Calculated properties

When a 5-layer stack of WS2 in AbA CaC BcB CbC BaB stacking (sites lettered from the bottom, anions in capitals) is calculated with r2SCAN+rVV10 (remark: not checked against measurements), the interlayer binding energy E_b per interface is 22.42 meV/Å^2, the out-of-plane potential difference (top minus bottom, in vacuum) is 55.3 mV and the 2D sheet polarization normal to the plane (positive toward the top) is 0.490 pC/m.